## Hf5N4 in R-3m, (10-11) surface, 8.2 Å film
PBEsol results
remark: doubtful: the cells may differ in a second way, such as a distortion that only some of them made, so their differences needn't come from the stated change
electronic density of states near the Fermi level (within about 0.2 eV): 0.454 states/eV per atom